Computed values

Task: estimate the r2SCAN meta-GGA result for ordered ZnSi0.75Ge0.25N2 [P1, no. 1].
Answer: mean electronic relative permittivity 4.774 and long-wavelength refractive index (mean over directions) 2.185

Q: What does DFT (PBEsol) give for Al4Co [I4/m, no. 87]?
A: The density of states within about 0.2 eV of the Fermi level is 0.468 states/eV per atom.

Task: estimate the MACE-MPA-0+D3(BJ) (machine-learned potential) result for In2Al5GaO12 [P1].
Answer: formation energy -2.7 eV per atom

Task: estimate the DFT (PBE) result for a thin (11-20)-oriented layer of vanadium diboride (roughly 8 Å in thickness, outermost V sites occupied by Ta).
Answer: calculated band gap 0.0 eV

Task: estimate the PBE+U result for a sheet of CrOBr.
Answer: net magnetic moment 1.0 μB per atom

Q: What does PET-OMat-S+D3(BJ) (machine-learned potential) give for AsNa6PS8 [P-4, no. 81]?
A: The volume is 21 Å³ per atom.

Task: estimate the optB88-vdW result for LaNiPt4 [Cmmm, no. 65].
Answer: density of states within about 0.4 eV of the Fermi level 0.840 states/eV per atom and energy of mixing from LaNi5 and LaPt5 in the P6/mmm structure -46.22 meV/atom

Q: What does r2SCAN meta-GGA give for the (11-20) facet of cadmium hafnate [R3c, no. 161] (5.5 Å thick)?
A: The surface energy is 1.3 J/m².